When TiTa3Mo2 in P4/mmm, tetragonal is calculated with DFT-r2SCAN, the K0 is 199 GPa.

We ran DFT-r2SCAN on Ba3Ho4O9 in R32, rhombohedral and found that its K0 is 115 GPa.

When SrMgRhZn2 in P4/mmm, tetragonal is calculated with DFT-r2SCAN, the K0 is 62 GPa.

When CaAlIrO6 in P-31c is calculated with DFT-r2SCAN, the K0 is 115 GPa.